Crystal & Symmetry & Theory & Remark & Result \\
\hline
Cu$_4$La$_4$O$_4$S$_3$Se & P4mm, #99 & DFT (r2SCAN) & signs depend on the cell's orientation & Pockels coefficient (r33) 0.40 pm/V; Pockels coefficient (r51) 0.35 pm/V; Pockels coefficient (r13) 0.00 pm/V \\
MgSe$_3$Zn$_2$ & Cc, #9 & DFT (r2SCAN) & signs depend on the cell's orientation & Pockels coefficient (r33) 2.23 pm/V; Pockels coefficient (r62) 1.50 pm/V; Pockels coefficient (r11) -1.47 pm/V; Pockels coefficient (r21) 1.46 pm/V; Pockels coefficient (r42) -1.09 pm/V; Pockels coefficient (r23) -1.06 pm/V \\
BaSrMgAsP & Cmc21 & r2SCAN and r2SCAN+rVV10 & signs depend on the cell's orientation & Pockels coefficient (r33) 4.17 pm/V; Pockels coefficient (r13) -1.51 pm/V; Pockels coefficient (r42) -1.49 pm/V; Pockels coefficient (r51) -0.98 pm/V; Pockels coefficient (r23) -0.97 pm/V \\
BeCd$_4$S$_5$ & I-4, #82 & DFT (r2SCAN) & signs depend on the cell's orientation & Pockels coefficient (r41) -2.10 pm/V; Pockels coefficient (r63) -1.97 pm/V; Pockels coefficient (r51) -1.63 pm/V; Pockels coefficient (r13) -1.62 pm/V \\
Ag$_3$F$_7$Ge & Cm, #8 & DFT (r2SCAN) & signs depend on the cell's orientation & Pockels coefficient (r31) 6.44 pm/V; Pockels coefficient (r33) -3.25 pm/V; Pockels coefficient (r13) -2.09 pm/V; Pockels coefficient (r51) -2.08 pm/V; Pockels coefficient (r53) 2.01 pm/V; Pockels coefficient (r23) 0.85 pm/V \\
tetragonal CuAlCl₄ & P4̄2c & DFT (r2SCAN) & signs depend on the cell's orientation & Pockels coefficient (r63) -1.35 pm/V; Pockels coefficient (r41) -1.29 pm/V \\
SrCa2(TeO3)3 & P21 & DFT (r2SCAN) & signs depend on the cell's orientation & Pockels coefficient (r41) 0.54 pm/V; Pockels coefficient (r12) 0.26 pm/V \\
Ge$_4$O$_9$Sn & C2, #5 & DFT (r2SCAN) & signs depend on the cell's orientation & Pockels coefficient (r32) -1.67 pm/V; Pockels coefficient (r52) -0.68 pm/V \\